Within PET-OMAD-S (machine-learned potential), MgIn2GeN4 in I-42m is found to have a lowest ω_opt(Γ) (< 0 if imaginary) of 131.8 cm-1. CaGaPt2Sr in Imm2 was studied in SevenNet-0 (machine-learned potential), where its lowest ω_opt(Γ) (< 0 if imaginary) equals 56.11 cm-1. Cd2MgTe3 in Cmc21 was studied in CAM-B3LYP, where its lowest ω_opt(Γ) (< 0 if imaginary) equals 37.16 cm-1. AgCu8 in I4/mmm was studied in MACE-MPA-0 (machine-learned potential), where its lowest ω_opt(Γ) (< 0 if imaginary) equals 110.2 cm-1. Ge3Si in R3m ((0001) in-plane biaxial strain of -3%) was studied in GFN1-xTB (tight binding), where its lowest ω_opt(Γ) (< 0 if imaginary) equals 43.74 cm-1. KNbO3 in P4mm (-4.5% uniaxial strain along [001]) was studied in HSE06, where its lowest ω_opt(Γ) (< 0 if imaginary) equals -249.7 cm-1. 4H-Ge in P63/mmc (-1.6% [11-20] uniaxial strain) was studied in LDA, where its lowest ω_opt(Γ) (< 0 if imaginary) equals 46.64 cm-1. Within HISS, CrB-type ScSi in Cmcm is found to have a lowest ω_opt(Γ) (< 0 if imaginary) of 198.1 cm-1. BeSe in P4/nmm (+1% [100] uniaxial strain) was studied in GFN1-xTB (tight binding), where its lowest ω_opt(Γ) (< 0 if imaginary) equals 102.9 cm-1. WV3C4 in Amm2 was studied in r2SCAN, where its lowest ω_opt(Γ) (< 0 if imaginary) equals 110.4 cm-1. Within rVV10, Se3Zr in P21/m ((001) in-plane biaxial strain of -1.5%) is found to have a lowest ω_opt(Γ) (< 0 if imaginary) of 38.37 cm-1. Cd4HgS3Se2 in Imm2 was studied in PBEsol, where its lowest ω_opt(Γ) (< 0 if imaginary) equals 27.19 cm-1, its κl,avg (300 K) equals 2.671 W/(m·K) and its direction-averaged lattice contribution to the thermal conductivity at 300 K with every element isotopically pure equals 2.697 W/(m·K). Within r2SCAN+D3(BJ), In4SSe3 in R3m (-1% [11-20] uniaxial strain) is found to have a lowest ω_opt(Γ) (< 0 if imaginary) of 17.78 cm-1. Ba3S6Ti2 in I4/mmm was studied in MACE-MPA-0 (machine-learned potential), where its lowest ω_opt(Γ) (< 0 if imaginary) equals 43.06 cm-1. Cu2Ga3 in P-3m1 was studied in r2SCAN, where its lowest ω_opt(Γ) (< 0 if imaginary) equals 85.48 cm-1. NaO2Tl in R3m was studied in PET-OMAD-S (machine-learned potential), where its lowest ω_opt(Γ) (< 0 if imaginary) equals 96.39 cm-1.